First-principles data

[DD-PBE0] Cl_O in amorphous In-Zn oxide (In:Zn = 1:1) (remark: a learned potential made the glass; not checked against measurements; some sites trap no further electrons; some of its traps are shallow in r2SCAN, and may ionise in a larger cell): standard deviation over sites of the Fermi level at which charge states +1 and -1 have equal formation energy = 0.26 eV